gaseous SeF5, name: selenium pentafluoride by G0W0@ωB97X-D3(BJ)//ωB97X-D3(BJ) (remark: not checked against measurements) -> binding energy of occupied level 1 (counted from the highest, with levels of like energy grouped) 12.4 eV, binding energy of occupied level 2 (counted from the highest, with levels of like energy grouped) 15.4 eV, binding energy of occupied level 3 (counted from the highest, with levels of like energy grouped) 15.9 eV, binding energy of occupied level 4 (counted from the highest, with levels of like energy grouped) 16.2 eV, binding energy of occupied level 5 (counted from the highest, with levels of like energy grouped) 16.7 eV, binding energy of occupied level 6 (counted from the highest, with levels of like energy grouped) 17.2 eV
gaseous Ru(cod)(CO), name: carbonyl(1,5-cyclooctadiene)ruthenium by G0W0@ωB97X-D3(BJ)//ωB97X-D3(BJ) (remark: not checked against measurements) -> binding energy of occupied level 1 (counted from the highest, with levels of like energy grouped) 6.8 eV, binding energy of occupied level 2 (counted from the highest, with levels of like energy grouped) 7.7 eV, binding energy of occupied level 3 (counted from the highest, with levels of like energy grouped) 7.9 eV, binding energy of occupied level 4 (counted from the highest, with levels of like energy grouped) 8.2 eV, binding energy of occupied level 5 (counted from the highest, with levels of like energy grouped) 9.4 eV, binding energy of occupied level 6 (counted from the highest, with levels of like energy grouped) 9.7 eV
gaseous SbF2Cl, name: chlorodifluoroantimony by G0W0@ωB97X-D3(BJ)//ωB97X-D3(BJ) -> binding energy of occupied level 1 (counted from the highest, with levels of like energy grouped) 11.7 eV
gaseous Ru(MeCp), name: (methylcyclopentadienyl)ruthenium by G0W0@ωB97X-D3(BJ)//ωB97X-D3(BJ) (remark: not checked against measurements) -> binding energy of occupied level 1 (counted from the highest, with levels of like energy grouped) 5.5 eV, binding energy of occupied level 2 (counted from the highest, with levels of like energy grouped) 6.6 eV, binding energy of occupied level 3 (counted from the highest, with levels of like energy grouped) 7.0 eV, binding energy of occupied level 4 (counted from the highest, with levels of like energy grouped) 7.1 eV, binding energy of occupied level 5 (counted from the highest, with levels of like energy grouped) 7.5 eV, binding energy of occupied level 6 (counted from the highest, with levels of like energy grouped) 9.2 eV
gaseous CO, name: carbon monoxide by G0W0@ωB97X-D3(BJ)//ωB97X-D3(BJ) -> binding energy of occupied level 1 (counted from the highest, with levels of like energy grouped) 14.2 eV, binding energy of occupied level 2 (counted from the highest, with levels of like energy grouped) 17.1 eV, binding energy of occupied level 3 (counted from the highest, with levels of like energy grouped) 20.0 eV
gaseous BF2Br, name: bromodifluoroborane by G0W0@ωB97X-D3(BJ)//ωB97X-D3(BJ) -> binding energy of occupied level 1 (counted from the highest, with levels of like energy grouped) 11.8 eV, binding energy of occupied level 2 (counted from the highest, with levels of like energy grouped) 12.0 eV, binding energy of occupied level 3 (counted from the highest, with levels of like energy grouped) 14.3 eV, binding energy of occupied level 4 (counted from the highest, with levels of like energy grouped) 16.4 eV, binding energy of occupied level 5 (counted from the highest, with levels of like energy grouped) 18.2 eV, binding energy of occupied level 6 (counted from the highest, with levels of like energy grouped) 18.2 eV
gaseous ZrHCl, name: chlorohydridozirconium by G0W0@ωB97X-D3(BJ)//ωB97X-D3(BJ) (remark: not checked against measurements) -> binding energy of occupied level 1 (counted from the highest, with levels of like energy grouped) 7.3 eV, binding energy of occupied level 2 (counted from the highest, with levels of like energy grouped) 7.6 eV, binding energy of occupied level 3 (counted from the highest, with levels of like energy grouped) 10.3 eV, binding energy of occupied level 4 (counted from the highest, with levels of like energy grouped) 11.8 eV, binding energy of occupied level 5 (counted from the highest, with levels of like energy grouped) 12.6 eV, binding energy of occupied level 6 (counted from the highest, with levels of like energy grouped) 24.1 eV
gaseous GeBr4, name: germanium tetrabromide by G0W0@ωB97X-D3(BJ)//ωB97X-D3(BJ) -> binding energy of occupied level 1 (counted from the highest, with levels of like energy grouped) 11.0 eV, binding energy of occupied level 2 (counted from the highest, with levels of like energy grouped) 11.5 eV, binding energy of occupied level 3 (counted from the highest, with levels of like energy grouped) 11.9 eV, binding energy of occupied level 4 (counted from the highest, with levels of like energy grouped) 13.7 eV, binding energy of occupied level 5 (counted from the highest, with levels of like energy grouped) 17.9 eV
gaseous Pt(OH), name: hydroxoplatinum by G0W0@ωB97X-D3(BJ)//ωB97X-D3(BJ) (remark: not checked against measurements) -> binding energy of occupied level 1 (counted from the highest, with levels of like energy grouped) 8.8 eV, binding energy of occupied level 2 (counted from the highest, with levels of like energy grouped) 9.2 eV, binding energy of occupied level 3 (counted from the highest, with levels of like energy grouped) 9.4 eV, binding energy of occupied level 4 (counted from the highest, with levels of like energy grouped) 9.8 eV, binding energy of occupied level 5 (counted from the highest, with levels of like energy grouped) 10.0 eV, binding energy of occupied level 6 (counted from the highest, with levels of like energy grouped) 11.8 eV
gaseous PHF, name: fluorohydridophosphorus by G0W0@ωB97X-D3(BJ)//ωB97X-D3(BJ) (remark: not checked against measurements) -> binding energy of occupied level 1 (counted from the highest, with levels of like energy grouped) 9.5 eV, binding energy of occupied level 2 (counted from the highest, with levels of like energy grouped) 11.4 eV, binding energy of occupied level 3 (counted from the highest, with levels of like energy grouped) 11.9 eV, binding energy of occupied level 4 (counted from the highest, with levels of like energy grouped) 16.1 eV, binding energy of occupied level 5 (counted from the highest, with levels of like energy grouped) 16.1 eV, binding energy of occupied level 6 (counted from the highest, with levels of like energy grouped) 16.8 eV
gaseous Y(NH2)2, name: diamidoyttrium by G0W0@ωB97X-D3(BJ)//ωB97X-D3(BJ) (remark: not checked against measurements) -> binding energy of occupied level 1 (counted from the highest, with levels of like energy grouped) 5.6 eV, binding energy of occupied level 2 (counted from the highest, with levels of like energy grouped) 9.2 eV, binding energy of occupied level 3 (counted from the highest, with levels of like energy grouped) 9.3 eV, binding energy of occupied level 4 (counted from the highest, with levels of like energy grouped) 11.9 eV, binding energy of occupied level 5 (counted from the highest, with levels of like energy grouped) 12.3 eV, binding energy of occupied level 6 (counted from the highest, with levels of like energy grouped) 15.5 eV
gaseous InMe3(NMe3), name: trimethyl(trimethylamine)indium by G0W0@ωB97X-D3(BJ)//ωB97X-D3(BJ) -> binding energy of occupied level 1 (counted from the highest, with levels of like energy grouped) 8.6 eV